DFT results

compound	space group	system	theory	average distance from each atom to its closest neighbor [Å]	minimum distance from In to its nearest neighbors [Å]	maximum first-shell bond length around indium [Å]
In2Sn5	C2/m	under uniaxial strain of +2% in the [100] direction, other dimensions fixed	DFT (PBE)	3.271	3.287	3.957